Calculated properties

Compound & Symmetry & Case & Method & Result \\
\hline
tetragonal PtNi2Ga(1 0 0) surface & I-4m2, no. 119 & 5.6 Å thick film & DFT (PBEsol) & electronic density of states near the Fermi level (within about 0.2 eV) 1.292 states/eV per atom \\
SrAg2GaGe & I4mm & (100) surface, 9.0 Å film & DFT (PBEsol) & electronic density of states near the Fermi level (within about 0.2 eV) 0.391 states/eV per atom \\
monoclinic AgAl(0 0 1) surface & P21/m, no. 11 & 19.9 Å thick film & r2SCAN meta-GGA & electronic density of states near the Fermi level (within about 0.2 eV) 0.242 states/eV per atom \\
tetragonal RuPt2Ni2Al5(1 1 0) surface & P4mm, no. 99 & 8.5 Å thick film & DFT-LDA & electronic density of states near the Fermi level (within about 0.2 eV) 0.456 states/eV per atom \\
LaPd2GeSb & P4/nmm & (110) surface, 8.9 Å film & r2SCAN meta-GGA & electronic density of states near the Fermi level (within about 0.2 eV) 0.555 states/eV per atom \\
orthorhombic Nb5Au & Cmmm, no. 65 & - & DFT-LDA & electronic density of states near the Fermi level (within about 0.2 eV) 0.924 states/eV per atom \\
trigonal MnSeF & P3m1, no. 156 & free-standing 2D crystal, 3 layers thick & r2SCAN meta-GGA & electronic density of states near the Fermi level (within about 0.2 eV) 0.317 states/eV per atom; spin polarization ratio near the Fermi energy 99.99 %; largest on-site spin moment 4.010 μ_B \\
SrInP & Pnma & (100) surface, 11.1 Å film & DFT-LDA & electronic density of states near the Fermi level (within about 0.2 eV) 0.431 states/eV per atom \\
tetragonal Pd2CuIn(1 0 0) surface & I4/mmm, no. 139 & 6.1 Å thick film & DFT (PBEsol) & electronic density of states near the Fermi level (within about 0.2 eV) 0.348 states/eV per atom \\
rhombohedral Co2AgCu(11-20) surface & R3m, no. 160 & 6.5 Å thick film & r²SCAN+rVV10 & electronic density of states near the Fermi level (within about 0.2 eV) 0.557 states/eV per atom; spin polarization ratio near the Fermi energy -50.26 %; largest on-site spin moment 2.118 μ_B \\
monoclinic VSn3SSe7 & Cm, no. 8 & free-standing 2D crystal, 1-layer & DFT-LDA & electronic density of states near the Fermi level (within about 0.2 eV) 0.281 states/eV per atom; spin polarization ratio near the Fermi energy 43.91 %; largest on-site spin moment 0.928 μ_B \\
RhPt2Al3 & - & film, in (110) orientation,, roughly 8 Å in thickness, outermost Al sites occupied by Ru & r2SCAN meta-GGA & electronic density of states near the Fermi level (within about 0.2 eV) 0.608 states/eV per atom; spin polarization ratio near the Fermi energy -5.41 %; largest on-site spin moment 1.956 μ_B \\